1. C16H10O10Zn2 (#2): r²SCAN+rVV10 distance to the convex hull 158 meV atom⁻¹, cohesion energy 5.33 eV per atom, mass density 2.25 g/cm³
2. Cu2Ag3Zn7 (#10): DFT-r2SCAN worst-axis resistivity scaling figure of merit ρ_0 × λ 15.4 ×10⁻¹⁶ Ω m²
3. V12PdGe3 (#47): DFT-r2SCAN main component V_zz of the EFG tensor at Pd 2.76 ×10²¹ V/m², Pd quadrupolar asymmetry parameter η_Q 0.96, Pd quadrupolar coupling constant C_Q (absolute value) 44.0 MHz, position of the highest-frequency peak in the palladium NQR spectrum 11.7 MHz
4. Sr2BiGaO5 (Cmc21): DFT-r2SCAN electron effective mass along the a axis 0.52 m0, m_e* along c 0.88 m0, m_e* along b 1.2 m0
5. ScNiPdPt (#47): DFT-r2SCAN density of states at the Fermi level with spin-orbit coupling 0.71 per eV per atom
6. Pd3Pt2Au (P4/mmm): DFT-r2SCAN interband imaginary permittivity ε″ at 3 eV 11, interband imaginary permittivity ε″ at 5 eV 4.4
7. Y2IrPtSi4 (Amm2): DFT-r2SCAN energy width ΔE of the hyperbolic window 0.00 eV, average interband contribution to Im(ε) in the 800–2500 nm range 29
8. BaAg6Se4 (P-6m2): DFT-r2SCAN mean atomic volume 22 Å^3/atom